Calculated properties

ZrTa2W3 (P4/mmm) / MS1 / electronic DOS in a window of about ±0.2 eV centered on the Fermi energy: 0.951 states/eV per atom
cubic RuMn2Si (F-43m, cubic) / r²SCAN (remark: doubtful: the run may have ended in a false, metastable or unconverged electronic or spin state) / electronic DOS in a window of about ±0.2 eV centered on the Fermi energy: 0.615 states/eV per atom / Fermi velocity averaged over the Fermi surface: 3.148 10⁵ m/s / spin polarization near E_F: -34.96 % / largest local spin magnetic moment μ_spin: 3.776 μ_B
TaWS2Se2 (P3m1), +1% biaxial strain in the (0001) plane / HSE06+D3(BJ) / electronic DOS in a window of about ±0.2 eV centered on the Fermi energy: 0.347 states/eV per atom / strain energy: 3.095 meV/atom / mean in-plane stress (negative in compression): 2.726 GPa
orthorhombic CoIrRuTa (Pmmm, orthorhombic) / r²SCAN / electronic DOS in a window of about ±0.2 eV centered on the Fermi energy: 0.785 states/eV per atom / Fermi velocity averaged over the Fermi surface: 4.090 10⁵ m/s / directionally averaged bare plasma frequency: 5.525 eV / (ρλ)_avg over directions: 7.883 10⁻¹⁶ Ω m²